Calculated properties

diamond cubic silicon in Fd-3m, no. 227, substitutional magnesium (MgSi), charge -1, spin 1/2, about C3v symmetry, nucleus: Si with 3 Si at 2.32 to 2.34 Å and 1 Mg at 2.51 Å, 4.17 Å from the atom with the most spin, mean of 3 alike; PBEsol on HSE06 geometries; net spin on the atom (in its Voronoi cell) 0.029 electrons